With DFT-r2SCAN, we obtain for a Zn atom (bonded to 4 O; 3.32 Å from the defect) at an O vacancy (charge +2; the missing O was bonded to 1 Ga and 3 Zn; nearest metals Zn at 2.3 Å, Zn at 2.8 Å, Zn at 3.3 Å, Zn at 3.3 Å and Zn at 3.6 Å) in amorphous Ga-Zn oxide (Ga:Zn = 1:2) (remark: not checked against measurements; a learned potential made the glass; includes a lasting rearrangement of the glass; without the cell's charged background, about 0.2 eV higher per unit of positive charge; with the core hole its sign may differ) an initial-state Zn 1s binding-energy shift (relative to its element's mean in the defect-free film) of 0.17 eV and an initial-state Zn 1s binding-energy shift (relative to the same atom without the defect) of 0.34 eV.
Calculations on a Zn atom (bonded to 4 O; 2.40 Å from the defect) at interstitial H (charge +1; as a hydroxyl; nearest metals Zn at 2.4 Å, Ga at 2.5 Å, Zn at 2.6 Å, Ga at 2.6 Å and Zn at 2.8 Å) in amorphous Ga-Zn oxide (Ga:Zn = 1:5) with DFT-r2SCAN (remark: not checked against measurements; a learned potential made the glass; without the cell's charged background, about 0.2 eV higher per unit of positive charge; with the core hole its sign may differ) yield an initial-state Zn 1s binding-energy shift (relative to its element's mean in the defect-free film) of 0.22 eV and an initial-state Zn 1s binding-energy shift (relative to the same atom without the defect) of 0.52 eV.
Calculations on a Zn atom (bonded to 4 O; 2.68 Å from the defect) at interstitial H (charge +1; as a hydroxyl; nearest metals Zn at 2.3 Å, Zn at 2.4 Å, Zn at 2.6 Å, Zn at 2.7 Å and Zn at 2.8 Å) in amorphous In-Zn mixed oxide with a molar In-to-Zn ratio of 1:5 with DFT-r2SCAN (remark: not checked against measurements; a learned potential made the glass; includes a lasting rearrangement of the glass; without the cell's charged background, about 0.2 eV higher per unit of positive charge; with the core hole its sign may differ) yield an initial-state Zn 1s binding-energy shift (relative to its element's mean in the defect-free film) of -0.12 eV and an initial-state Zn 1s binding-energy shift (relative to the same atom without the defect) of -0.19 eV.